compound, space group, system, functional, remark, result
transition state of the gas-phase oxidative addition Ir(acac)(CO) + NH3 → IrH(acac)(NH2)(CO), -, singlet path; acac: acetylacetonate, ωB97X-D3(BJ), -, imaginary frequency magnitude 1036 cm-1; Hirshfeld fragment charge (first reactant) 0.01 e
amorphous In-Ga-Zn oxide (In:Ga:Zn = 3:1:1), -, "In atom (bonded to 5 O at 2.08 to 2.23 Å), defect-free, quenched sample 4", r²SCAN with semicore states, "such values missed their lab check, which had only other elements; a learned potential made the glass", QCC C_Q for In-115 250 MHz
"Ti(OiPr)4 adsorbed on hydroxylated monoclinic ZrO2(-111), with 4.5 bridging OH per nm²", -, "intact molecule, surface coverage 0.56 nm^-2", r²SCAN+rVV10, a bond of the surface opens, "q_ads (Bader, net) -0.04 e; shift in the local vacuum level above the surface upon adsorption -0.49 eV"
amorphous phase of In-Ga-Zn-O with 2:1:1 cation stoichiometry, -, "In atom (neighbours O at 2.12, 2.16, 2.20, 2.22, 2.23 and 2.30 Å; nearest metal Zn at 2.89 Å; 4.72 Å from the defect) at an O vacancy (charge +1; the missing O was bonded to 1 In, 2 Ga and 1 Zn; nearest metals Ga at 1.8 Å, Ga at 1.9 Å, In at 2.2 Å, Zn at 2.2 Å and In at 3.7 Å)", DFT (r2SCAN), a learned potential made the glass; this form is never the stable one in HSE06, spin-up minus spin-down s-electron count in the atomic PAW sphere 0.003 electrons; l = 1 projected spin population in the atom's PAW augmentation sphere 0.001 electrons; d spin density integrated over the atom's PAW sphere 0.001 electrons
adsorbate-free Ge(100) with buckled Ge-Ge dimers in a p(2×2) arrangement, -, "C atom (bonded to 2 C and N) of intact adsorbed aniline, adsorbed at an areal density of 0.78/nm²", PBEsol ΔSCF on r²SCAN+rVV10 geometries, "less sure, as electrons probably drifted into a level that the hole pulls down", binding energy Eb of the carbon 1s level with respect to the vacuum level of the surface without adsorbates (calibrated to one measured line) 291.11 eV
unsupported 6-cation-layer HfO2 (-111) slab cleaved from the monoclinic P21/c phase, -, "bare slab, 2 Lu_Hf + 1 V_O per 44 Å² cell, Lu in the 2nd cation layer", r²SCAN on r²SCAN+rVV10 geometries, not checked against measurements, solution energy (taking up bixbyite Lu2O3 and giving off monoclinic HfO2) 0.596 eV per Lu; change in vacuum-level discontinuity on dopant incorporation (surface near the dopants minus remote surface) -0.17 eV
free sheet of graphene, -, "one impact of a neutral 35 eV Ar atom, incident along the normal, aimed at a point 0.1 Å from the middle of the widest gap between the top atoms, on a line that passes 1.32 Å from C at the top and 1.36 Å from C at the top, slab at 0 K, at the moment of the greatest force on the projectile", RPBE on r²SCAN geometries, "not checked against measurements; one trajectory, not a mean", E_pot relative to the resting slab plus the isolated projectile 19.04 eV
"silanol-terminated alpha-cristobalite SiO2 (101) surface, 4.9 OH nm⁻², all single silanols", -, "etch step (*O)Si(OH)3 + H2O(g) + H2O(g) → *OH + H2O(g) + Si(OH)4(g) (H2O breaking the last Si-O back bond, with a second H2O as the proton's relay; once the site has reacted with 2 H2O), 1.63 nm² surface cell", RPBE//r²SCAN+rVV10, r2SCAN+rVV10 missed its lab check on barriers; a higher saddle may lie on the way; the saddle covers only a later part of the step; the saddle covers only part of the step, "activation energy of the reverse reaction, measured from the adsorbed products 2.89 eV"
Si(CH3)3(OCH3)···Si(OOH)(OSiH3)3 pre-reactive complex leading to Si(CH3)3(OOSi(OSiH3)3) + CH3OH in the gas phase, -, singlet; second reactant: a molecular model of a hydroperoxide; surface modeled: silica, ωB97X-D3(BJ), -, distance between the Si and O atoms whose bond is broken in the reaction 1.69 Å; bond order (Mayer) of the Si–O bond broken on going from reactants to products 0.94; distance between the H and O atoms whose bond is broken in the reaction 0.99 Å; bond order (Mayer) of the H–O bond broken on going from reactants to products 0.92; silicon–oxygen distance for the bond that the reaction forms 3.94 Å; Mayer bond order of the Si–O bond formed in the reaction 0.00
a-Al2O3 with a surface OH coverage of 7.2 per nm², -, "reaction O-H* + MoCl5 → O-MoCl4* + HCl at a full inhibitor layer of 1-octanethiol (bound by OctSH + OH* → C8H17S* + H2O; 4.5 per nm²), 1.11 nm² supercell", r²SCAN+rVV10, not checked against measurements; one patch of a glass that a learned potential made; the separated products may be too high; the slab has a lower form, E(separated products) − E(separated reactants) 0.64 eV
unsupported (101) nanosheet comprising 12 cationic layers of orthorhombic Pca21-HfO2, -, "polar axis [001], no adsorbates", LDA on r²SCAN+rVV10 geometries, not checked against measurements; includes the effect of the field from its faces' net charge; it may have no barrier to the lower form; only metastable, slab energy in excess of the bulk crystal divided by the total area of both surfaces 2.362 J/m^2; ΔE vs. bulk monoclinic (P21/c) 495.7 meV per cation
amorphous InGaZnO4 generated with a cooling rate of 3 K/ps, -, "O atom (bonded to 2 In and 1 Ga; 2.44 Å from the defect) at an O vacancy holding two H (charge +2; as one H on metal and a hydroxyl; the missing O was bonded to 3 In and 1 Zn; nearest metals In at 2.1 Å, In at 2.1 Å, In at 2.6 Å, Zn at 2.7 Å and Ga at 3.2 Å)", DFT (r2SCAN), such values missed their lab check; a learned potential made the glass, C_Q(¹⁷O) 5.31 MHz; quadrupolar asymmetry parameter ηQ 0.47
Si (silicon), -, "substitutional rhenium (Re(Si)), ground-state configuration in each charge state", DD-r²SCAN, -, "relaxation volume at charge -1, Fermi level at the top of the valence band 0.6 Å³; relaxation volume for q = -1, EF at the CBM 3.3 Å³; rate of change of the formation energy with equibiaxial tensile strain in (001), charge -1, Fermi level at the top of the valence band -5 meV/%; rate of change of formation energy with axial tensile strain, stress applied along [110] only, charge -1, electron chemical potential at the valence band maximum -2 meV/%"
Ta, Im-3m, "randomly placed P atoms on Ta sites, 3.0 per 100 lattice sites, atoms at rest, averaged over directions", LDA + Kubo-Greenwood on PBEsol geometries, not checked against measurements, residual (zero-temperature) resistivity 19.8 uOhm cm; ratio of residual resistivity ρ0 to defect content 6.6 μΩ cm per % of sites
bare NiO(100), -, "top Ni atom (originally bonded to 5 O) carrying 2 Cl and 1 NMe3 (the surface has 2 H on its O atoms), 1.38 nm² cell", r²SCAN+rVV10, -, Bader partial charge on the nickel atom 1.14 e; total Bader charge on the ligands -1.20 e; outward shift of the Ni atom 1.42 Å; minimum Ni-surface bond length 2.05 Å; no. of Ni-surface bonds left 2
"bare NiSi(010), in the setting Pnma, whose b is the shortest axis", -, "Cl atom (bonded to Si, and to Ni of the surface; one of 2 alike) of intact adsorbed SiH2Cl2, coverage 0.89 per nm²", r²SCAN ΔSCF on r²SCAN+rVV10 geometries, "its lab check passed, but had no case like this; the thin slab distorts; the surface is metastable, as it has a lower form; at best metastable, as a reacted form is lower", BE(Cl 2p3/2) relative to the Fermi edge with single-line experimental calibration 198.57 eV
amorphous indium gallium oxide with an atomic In:Ga ratio of 1:5, -, "O atom (neighbours Ga at 1.90 Å (which has 5 O), Ga at 1.91 Å (4 O), Ga at 1.92 Å (3 O); 3.11 Å from the defect) at an O vacancy (charge +1; the missing O was bonded to 3 Ga; nearest metals Ga at 1.7 Å, Ga at 2.7 Å, Ga at 2.7 Å, Ga at 3.2 Å and Ga at 3.3 Å)", HSE06 on r²SCAN geometries, a learned potential made the glass; this form is never the stable one in HSE06, spin-up minus spin-down s-electron count in the atomic PAW sphere 0.007 electrons; l = 1 projected spin population in the atom's PAW augmentation sphere 0.042 electrons
monoclinic (P21/c) Hf0.5Zr0.5O2 with Sc on 6.25% of the cation sites and compensating vacancies on 1.56% of the O sites, -, "clamped to the polar phase's (111) plane at +2% biaxial strain, in its own lowest orientation, one quasi-random Hf15Zr15Sc2O63 cell", r²SCAN+rVV10, not checked against measurements, "mean static k value at fixed strain 19.4; static permittivity normal to the film at fixed strain, with its long axis at about 55° to the film's normal, its twofold axis at about 55° to the film's normal and the normal within its obtuse angle 19.8; mean optical dielectric constant 4.83; smallest principal value of εr^S (static) 16.7; intermediate principal low-frequency dielectric constant at constant strain, ionic plus electronic 20.2; maximum principal value of the clamped static dielectric tensor (constant strain) 21.3"
Cu (copper), No. 225, "compression ∥ [110], all other σij = 0", DFT (r2SCAN), -, compressive true stress σ_true at 0.8% compressive strain 1.37 GPa; compressive true stress σ_true at 2% compressive strain 3.77 GPa; compressive true stress σ_true at 4% compressive strain 8.88 GPa; compressive true stress σ_true at 6% compressive strain 15.4 GPa
AlN (aluminum nitride), -, "phosphorus incorporated on the aluminum sublattice (P(Al)), ground-state configuration in each charge state", DD-r²SCAN, not checked against measurements, "lowest principal value of the defect elastic dipole, q = +2, Fermi energy at the valence-band maximum (expansion positive) -13.4 eV; elastic dipole tensor, middle principal component, q = +2, EF at VBM, positive if the defect expands the lattice -13.4 eV; largest principal elastic dipole component, q = +2, Fermi level referenced to and set at the VBM (positive sign for lattice dilation) 6.2 eV"
Ga-doped wurtzite Al0.75Sc0.25N with Ga on 50% of cation sites, -, "zero external stress, random alloy modelled by one Ga24Sc12Al12N48 SQS", DFT (PBEsol), the same calculation in r2SCAN+rVV10 missed its lab check, kt² 8.9 %
free pair of neutral hydrogen and argon atoms, -, "lowest-lying state found, measured from the free-atom dissociation limit", scalar-relativistic ωB97M-V, not checked against measurements, interatomic potential at 1.2 Å 3.715 eV; interatomic potential at 1.3 Å 2.831 eV; interatomic potential at 1.4 Å 2.174 eV; interatomic potential at 1.5 Å 1.676 eV; interatomic potential at 1.6 Å 1.294 eV; interatomic potential at 1.8 Å 0.773 eV
bare molybdenum(110), -, "reaction [C4H10O3P]* + Mo(CO)6 → [C4H10O3P]Mo(CO)5* + CO at a full inhibitor layer of butylphosphonic acid (bound by BuPO3H2 → PC4H10O3* + ½ H2; 5.9 per nm²), 1.54 nm² slab cell, gas phase at 10 Pa", transition-state theory on optB88-vdW//r²SCAN+rVV10, "not checked against measurements; from a constrained structure, not a true saddle; its electronic state is in doubt; the final products' energy is unknown; with estimated vibrations", "log10 of the net turnover frequency in s⁻¹ at 150 °C, neglecting competing reactions -69.9; log10 of the net turnover frequency in s⁻¹ at 250 °C, neglecting competing reactions -57.3; log10 of the net turnover frequency in s⁻¹ at 350 °C, neglecting competing reactions -48.6"
aqueous [In(C3H3NS)(H2O)5]³⁺, -, "octahedral, singlet, ligand bound by 1 ring N; ligand, in any protonation state: thiazole", B3LYP-D4/C-PCM with no outer waters, -, d(In–N_ring) 2.193 Å; distance from In to the nearest coordinated water oxygen 2.210 Å; max. indium–water bond length r(In–Ow) 2.216 Å